Q: What does r2SCAN+rVV10 give for SrKPSe4 (P21/m)?
A: The formation energy is -1.17 eV per atom.

Q: What does r²SCAN give for ordered Na0.5Li1.5Ge (Pnma)?
A: The formation energy is -0.35 eV per atom.

Task: estimate the r2SCAN+rVV10 result for Pb5GeBr12 (C2/m).
Answer: formation energy -0.93 eV per atom

Q: What does r²SCAN give for CrMo2S4 (C2/c)?
A: The formation energy is -0.88 eV per atom.

Q: What does r²SCAN give for Zn3Al4 (C2/m)?
A: The formation energy is 0.07 eV per atom.

Task: estimate the r²SCAN result for Al4AuPd3Sr2 (P-4m2).
Answer: formation energy -0.73 eV per atom

Task: estimate the r²SCAN result for InZnTi4C2 (P-6m2).
Answer: formation energy -0.70 eV per atom

Task: estimate the r²SCAN result for LaScPt2Al (I-4m2).
Answer: formation energy -1.18 eV per atom